DFT results

Compound  Space group  Method  Crystallographic density Dx [g cm⁻³]  Total DOS at the Fermi energy [per eV per atom]
tetragonal YRu₂P₂  I4/mmm  PBEsol  7.69  0.37